{"formula": "CsCl-type AgCd", "case": "(110) face, d_slab = 9.4 Å", "xc": "LDA", "electronic density of states near the Fermi level (within about 0.2 eV) [states/eV per atom]": 0.336}
{"formula": "NbRu2Ti", "sg": "P4/mmm, no. 123", "xc": "LDA", "electronic density of states near the Fermi level (within about 0.2 eV) [states/eV per atom]": 0.760, "Fermi velocity averaged over the Fermi surface [10⁵ m/s]": 3.518}
{"formula": "MoN2Ti", "sg": "P-6m2, no. 187", "case": "(11-20) face, d_slab = 8.5 Å", "xc": "GGA-PBEsol", "electronic density of states near the Fermi level (within about 0.2 eV) [states/eV per atom]": 0.526}
{"formula": "Si4TaW", "sg": "Cmmm, no. 65", "case": "(010) face, d_slab = 12.0 Å", "xc": "optB86b-vdW", "electronic density of states near the Fermi level (within about 0.2 eV) [states/eV per atom]": 0.427}
{"formula": "CTiZr", "sg": "R3m, no. 160", "xc": "PW91", "electronic density of states near the Fermi level (within about 0.2 eV) [states/eV per atom]": 0.532, "Fermi velocity averaged over the Fermi surface [10⁵ m/s]": 3.288}
{"formula": "MnP-type nickel monosilicide", "case": "(100) face, d_slab = 5.1 Å", "xc": "RPBE", "electronic density of states near the Fermi level (within about 0.2 eV) [states/eV per atom]": 0.782}
{"formula": "Mo2Nb", "sg": "Fmmm, no. 69", "case": "(100) face, d_slab = 8.0 Å", "xc": "WC", "electronic density of states near the Fermi level (within about 0.2 eV) [states/eV per atom]": 1.061}
{"formula": "Ni3In2Bi2", "sg": "C2/m", "case": "(110) surface, 8.0 Å film", "xc": "GGA-PBE", "electronic density of states near the Fermi level (within about 0.2 eV) [states/eV per atom]": 0.630}
{"formula": "In2NSb", "sg": "R3m", "xc": "GGA-PBEsol", "electronic density of states near the Fermi level (within about 0.2 eV) [states/eV per atom]": 0.382}
{"formula": "CaFe2P2", "sg": "I4/mmm, no. 139", "case": "(100) face, d_slab = 3.8 Å", "xc": "GGA-PBEsol", "electronic density of states near the Fermi level (within about 0.2 eV) [states/eV per atom]": 0.886, "spin polarization near the Fermi level [%]": -52.77, "largest single-site spin moment (m_max) [Bohr magnetons]": 1.693}
{"formula": "RuAl", "case": "(110) film, about 11 Å thick, with Ge for the outermost Al", "xc": "r2SCAN+SOC", "electronic density of states near the Fermi level (within about 0.2 eV) [states/eV per atom]": 0.768}
{"formula": "Ta2AsP", "sg": "Imm2", "case": "(010) surface, 6.8 Å film", "xc": "GGA-PBEsol", "electronic density of states near the Fermi level (within about 0.2 eV) [states/eV per atom]": 0.526}
{"formula": "GeSiW", "sg": "Cmcm, no. 63", "case": "(001) face, d_slab = 4.6 Å", "xc": "GGA-PBE", "electronic density of states near the Fermi level (within about 0.2 eV) [states/eV per atom]": 0.797}
{"formula": "BaPt2Sb6Sr", "sg": "Amm2, no. 38", "xc": "GGA-PBE", "remark": "doubtful", "electronic density of states near the Fermi level (within about 0.2 eV) [states/eV per atom]": 0.546}
{"formula": "W2MoSi6", "sg": "Fmmm", "case": "(001) surface, 6.8 Å film", "xc": "rev-vdW-DF2", "electronic density of states near the Fermi level (within about 0.2 eV) [states/eV per atom]": 0.683}
{"formula": "nickel", "sg": "Fm-3m, no. 225", "case": "(001) face, d_slab = 8.7 Å", "xc": "PW91", "electronic density of states near the Fermi level (within about 0.2 eV) [states/eV per atom]": 1.624, "spin polarization near the Fermi level [%]": -78.59, "largest single-site spin moment (m_max) [Bohr magnetons]": 0.744}
{"formula": "CN2Ti3", "sg": "I4/mmm, no. 139", "case": "(001) face, d_slab = 12.7 Å", "xc": "WC", "electronic density of states near the Fermi level (within about 0.2 eV) [states/eV per atom]": 0.356}
{"formula": "MoW2", "sg": "Fmmm, no. 69", "case": "(010) face, d_slab = 4.5 Å", "xc": "GGA-PBEsol", "electronic density of states near the Fermi level (within about 0.2 eV) [states/eV per atom]": 1.070}
{"formula": "HfBiZn", "sg": "P4/mmm", "case": "(110) surface, 9.1 Å film", "xc": "GGA-PBE", "remark": "doubtful: the cells may differ in a second way, such as a distortion that only some of them made, so their differences needn't come from the stated change", "electronic density of states near the Fermi level (within about 0.2 eV) [states/eV per atom]": 0.532}
{"formula": "elemental antimony", "case": "slab cut parallel to the (0001) plane, ca. 15 Å thick", "xc": "LDA", "electronic density of states near the Fermi level (within about 0.2 eV) [states/eV per atom]": 0.113}
{"formula": "CoFe", "sg": "Pm-3m, no. 221", "case": "(110) face, d_slab = 15.6 Å", "xc": "LDA", "electronic density of states near the Fermi level (within about 0.2 eV) [states/eV per atom]": 0.859, "spin polarization near the Fermi level [%]": -58.69, "largest single-site spin moment (m_max) [Bohr magnetons]": 2.697}
{"formula": "GeNiPtSi", "sg": "Pmn21, no. 31", "case": "(100) face, d_slab = 5.3 Å", "xc": "LDA", "electronic density of states near the Fermi level (within about 0.2 eV) [states/eV per atom]": 0.552}
{"formula": "Fe3Sn", "sg": "P63/mmc, no. 194", "case": "(0001) face, d_slab = 8.5 Å", "xc": "GGA-PBE", "electronic density of states near the Fermi level (within about 0.2 eV) [states/eV per atom]": 0.732, "spin polarization near the Fermi level [%]": -27.66, "largest single-site spin moment (m_max) [Bohr magnetons]": 2.394}
{"formula": "hcp elemental ruthenium", "sg": "P63/mmc, no. 194", "case": "(0001) face, d_slab = 12.7 Å", "xc": "GGA-PBEsol", "electronic density of states near the Fermi level (within about 0.2 eV) [states/eV per atom]": 0.969}